Calculated properties

We ran HSE06 ΔSCF on r²SCAN+rVV10 geometries on a surface O atom (bonded to 2 Hf, and to Si of the adsorbate; accepting an H bond from O; 0.2 Å below the adsorbate-free surface's top heavy atom) beside intact adsorbed SiF4 on hydroxylated monoclinic HfO2(001) surface (7.6 bridging OH/nm²) (adsorbed at a surface density of 0.95 × 10¹⁴ per cm²) (remark: its lab check passed, but had no case like this) and found that its O 1s core-level binding energy (CLBE, from the surface's pre-adsorption vacuum level, aligned to one measured peak) is 536.49 eV and its O 1s core-level shift with respect to the substrate line is 1.18 eV.